Cr7Si [I4/mmm, #139]
functional: PBEsol
calculated bandgap energy: 0.00 eV

h-BN-type ZnO [P63/mmc, #194]
functional: PBEsol
ρ: 5.941 g/cm^3
mean nearest-neighbour distance: 1.975 angstrom
unit cell dimension a: 3.421 angstrom
c: 4.489 angstrom
average distance from the O site to its 3 nearest neighbors: 1.975 angstrom
experiment: ZnO (zincite, P63mc): density 5.68 g/cm³ (from specific gravity)

In2Ga3P5 [Cm, #8], -2.4% uniaxial strain parallel to [010]
functional: PBEsol
electron effective mass m*: 0.09 m₀

LaPt2Zn3 [P6/mmm, #191]
functional: r2SCAN
formation energy per atom: -0.78 eV per atom